Computed values

1. NaUPd6 in P4/mmm: DFT (r2SCAN) absolute value of the spin moment μS at the U site (SOC included) 1.44 μB, total ms (with SOC) 1.52 μB per formula unit
2. RbKPuO4 in Cmcm: r²SCAN+U absolute value of the spin moment μS at the Pu site (SOC included) 1.68 μB, total ms (with SOC) 1.85 μB per formula unit
3. LiTl2V3F12 in R-3m: r²SCAN+U absolute value of the spin moment μS at the V site (SOC included) 1.51 μB, total ms (with SOC) 6.00 μB per formula unit
4. WCr2B4 in Immm: DFT (r2SCAN) absolute value of the spin moment μS at the Cr site (SOC included) 1.69 μB
5. Sc8BiSb5 in I-4: DFT (r2SCAN) absolute value of the spin moment μS at the Sc site (SOC included) 0.49 μB, total ms (with SOC) 5.95 μB per formula unit
6. Ni3Ir in Pnma: DFT (r2SCAN) absolute value of the spin moment μS at the Ir site (SOC included) 0.41 μB, total ms (with SOC) 2.59 μB per formula unit
7. Ba2BiIrO6 in Fm-3m: DFT (r2SCAN) absolute value of the spin moment μS at the Ir site (SOC included) 0.76 μB, total ms (with SOC) 1.75 μB per formula unit
8. Rb2VIBr5 in Imm2: r²SCAN+U+rVV10 absolute value of the spin moment μS at the V site (SOC included) 1.12 μB, total ms (with SOC) 1.01 μB per formula unit
9. HgMoCl6 in P-1: r²SCAN+U+rVV10 absolute value of the spin moment μS at the Mo site (SOC included) 1.42 μB
10. Li2PbPuS4 in P2/m: DFT (r2SCAN) absolute value of the spin moment μS at the Pu site (SOC included) 3.88 μB
11. VWCr2 in P4/mmm: DFT (r2SCAN) absolute value of the spin moment μS at the V site (SOC included) 1.05 μB, absolute value of the spin moment μS at the W site (SOC included) 0.39 μB, absolute value of the spin moment μS at the Cr site (SOC included) 1.14 μB, total ms (with SOC) 0.67 μB per formula unit
12. Pd2CrTe6 in C2/m: r²SCAN+rVV10 absolute value of the spin moment μS at the Cr site (SOC included) 3.04 μB, total ms (with SOC) 2.84 μB per formula unit
13. TaMn2Ni9 in P4/mmm: DFT (r2SCAN) absolute value of the spin moment μS at the Mn site (SOC included) 3.66 μB, total ms (with SOC) 11.12 μB per formula unit
14. CoIrZnGe in F-43m: DFT (r2SCAN) absolute value of the spin moment μS at the Co site (SOC included) 1.29 μB
15. Na3Cr2ZrTe6 in C2/m: r²SCAN+rVV10 absolute value of the spin moment μS at the Cr site (SOC included) 3.50 μB, absolute value of the spin moment μS at the Zr site (SOC included) 0.16 μB, total ms (with SOC) 7.02 μB per formula unit
16. Ba3SrIr2O9 in P-3m1: DFT (r2SCAN) absolute value of the spin moment μS at the Ir site (SOC included) 0.74 μB, absolute value of the spin moment μS at the O site (SOC included) 0.14 μB, total ms (with SOC) 3.64 μB per formula unit
17. Gd2I5 in P2_1/m: r²SCAN+rVV10 absolute value of the spin moment μS at the Gd site (SOC included) 7.20 μB, total ms (with SOC) 14.95 μB per formula unit
18. YbMn2Si2 in I4/mmm: DFT (r2SCAN) absolute value of the spin moment μS at the Mn site (SOC included) 3.28 μB
19. Eu2SnS4 in Pbam: r²SCAN+rVV10 absolute value of the spin moment μS at the Eu site (SOC included) 6.63 μB
20. FrTi3F9 in C2/m: r²SCAN+U absolute value of the spin moment μS at the Ti site (SOC included) 0.95 μB, total ms (with SOC) 4.00 μB per formula unit
21. beta-diplutonium trioxide: r²SCAN+U absolute value of the spin moment μS at the Pu site (SOC included) 4.16 μB
22. Li2AgIrF8 in Cmmm: DFT (r2SCAN) absolute value of the spin moment μS at the Ag site (SOC included) 0.48 μB
23. K2BiCu3F12 in R-3m: DFT (r2SCAN) absolute value of the spin moment μS at the Cu site (SOC included) 0.95 μB, total ms (with SOC) 3.99 μB per formula unit
24. Ni2Rh4Sn2B in I4/mmm: DFT (r2SCAN) absolute value of the spin moment μS at the Ni site (SOC included) 0.33 μB, total ms (with SOC) 0.95 μB per formula unit
25. AcHg2F8 in I422: DFT (r2SCAN) absolute value of the spin moment μS at the Hg site (SOC included) 0.16 μB, total ms (with SOC) 0.95 μB per formula unit
26. FeRhPt4 in P-1: DFT (r2SCAN) absolute value of the spin moment μS at the Fe site (SOC included) 3.49 μB, absolute value of the spin moment μS at the Rh site (SOC included) 0.97 μB, absolute value of the spin moment μS at the Pt site (SOC included) 0.41 μB, total ms (with SOC) 5.91 μB per formula unit
27. TiTa2Nb in Fm-3m: DFT (r2SCAN) absolute value of the spin moment μS at the Ti site (SOC included) 0.73 μB, absolute value of the spin moment μS at the Ta site (SOC included) 0.17 μB, absolute value of the spin moment μS at the Nb site (SOC included) 0.20 μB, total ms (with SOC) 1.24 μB per formula unit
28. MnTi4Te8 in R-3m: r²SCAN+rVV10 absolute value of the spin moment μS at the Mn site (SOC included) 4.36 μB, total ms (with SOC) 6.89 μB per formula unit
29. AcCrSbO6 in Cc: r²SCAN+U absolute value of the spin moment μS at the Cr site (SOC included) 1.69 μB
30. cubic dipotassium hexachlororhenate: r²SCAN+rVV10 absolute value of the spin moment μS at the Re site (SOC included) 1.77 μB
31. CsMnNpCl6 in Imma: r²SCAN+U absolute value of the spin moment μS at the Mn site (SOC included) 4.41 μB, absolute value of the spin moment μS at the Np site (SOC included) 3.58 μB
32. U2TiSe6 in C2/m: r²SCAN+rVV10 absolute value of the spin moment μS at the U site (SOC included) 1.73 μB, absolute value of the spin moment μS at the Ti site (SOC included) 0.43 μB